Hf3Te2 [I4/mmm], r2SCAN structure by r²SCAN (remark: without dispersion, so weakly bound layers or chains may lie too far apart) → ballistic conductance per area (across the (001) plane) 0.0640 ×10¹⁵ S/m², ballistic conductance per area (across the (100) plane) 0.343 ×10¹⁵ S/m², ballistic conductance per area (across the (110) plane) 0.332 ×10¹⁵ S/m², ballistic conductance per area (across the (101) plane) 0.337 ×10¹⁵ S/m², ballistic conductance per area (across the (111) plane) 0.329 ×10¹⁵ S/m²
YCu [Pm-3m, #221], geometry optimized at the r²SCAN level by LAK → ballistic conductance per area (across the (001) plane) 0.606 ×10¹⁵ S/m², ballistic conductance per area (across the (110) plane) 0.673 ×10¹⁵ S/m², ballistic conductance per area (across the (111) plane) 0.700 ×10¹⁵ S/m²